Calculated properties

* Pt4S4Se3Te (P3m1), Ga substituting for Pt (next to 6 Se), 1 in 12: optB88-vdW (remark: doubtful: it includes the strain energy of another functional's geometry) substitution energy -0.34 eV